Formula, Space group, System, Method, Remark, Result
InGaZnO4, P2/m, "Hf on In's site next to interstitial O, Ga and Zn ordered in rows, charge -1, on the O site with 1 Zn at 1.98 Å and 3 In at 2.15 to 2.17 Å and the In site with 6 O at 2.15 to 2.21 Å, atom: Zn with 6 O at 2.02 to 2.45 Å, 1.9 Å from the defect", HSE06 ΔSCF on r2SCAN geometries, "such values missed their lab check, which had only other elements", core-level Zn 2p binding-energy shift (relative to the perfect crystal) -0.63 eV
sixth transition state in the aqueous cleavage of the Si-N bond of Si(NH2)2F-NHSiH3 (a cluster model of silicon nitride) by water, -, "6 further explicit waters, in pure water, associative path; at this point: Si-N breaks", B3LYP-D4/C-PCM, -, Si-N distance (bond to the leaving group) 2.841 Å; magnitude of the imaginary frequency 60 cm-1
polar orthorhombic (Pca21) HfO2 with Ca on 3.12% of the cation sites and compensating vacancies on 1.56% of the O sites, -, "clamped to the polar phase's (001) plane at +2% biaxial strain, in its own lowest orientation, one quasi-random Hf31CaO63 cell", PBEsol, not checked against measurements, shortest edge of the pseudocubic cell 4.965 Å; middle edge of the pseudocubic cell 5.122 Å; longest edge of the pseudocubic cell 5.337 Å
amorphous carbon hydrogenated to 36 at.% H (model composition C96H54), -, "reaction C=C + HF → C(F)-CH of one molecule with one C=C bond, at one 1.34 Å bond picked as typical, with the attacked C bonded to 3 C, and the double bond's other C to 1 H and 2 C at angles of 118° and 118° to the bond", r2SCAN on r2SCAN+rVV10 geometries, "barely checked against measurements; the glass is a bond-switching model; probably about 0.2 eV too low, to judge by coupled cluster on molecules", transition-state energy (relative to the free gas and the empty glass) 1.97 eV; activation barrier (from the molecule's lowest state beside the bond) 0.80 eV